{"formula": "Al₃AsSb₂", "sg": "I-4m2, No. 119", "xc": "PET-OMAD-S (machine-learned potential)", "modulus of rigidity (Hill average) [GPa]": 30.09, "Hill-averaged Young's modulus [GPa]": 76.22, "C11 [GPa]": 100.5, "C12 [GPa]": 22.59, "C13 [GPa]": 40.84, "C33 [GPa]": 80.52}
{"formula": "In₃Al₂Ga₂P₂As₅", "sg": "Cm, No. 8", "xc": "MACE-MPA-0 (machine-learned potential)", "modulus of rigidity (Hill average) [GPa]": 28.43, "Hill-averaged Young's modulus [GPa]": 74.48, "maximum phonon frequency at Γ (simulation cell) [cm⁻¹]": 407.9, "excess enthalpy over a mechanical mixture of Cm In₃Al₄P₂As₅ and Cm In₃Ga₄P₂As₅ [meV per atom]": 0.344, "Poisson's ratio (Voigt–Reuss–Hill average)": 0.310, "Vickers hardness (empirical model) [GPa]": 4.292}